Simulation summary

O1 Zn1, Rh-on-Zn substitution, charge 0, spin 3/2, about C3v symmetry, nucleus: Zn with 4 O at 1.96 to 1.98 Å, 3.24 Å from the atom with the most spin, mean of 3 alike by HSE06 (remark: the isotropic part lacks core polarization) => isotropic ⁶⁷Zn hyperfine coupling a -1.02 MHz, axial ⁶⁷Zn hyperfine coupling b (A∥ = a + 2b) -0.13 MHz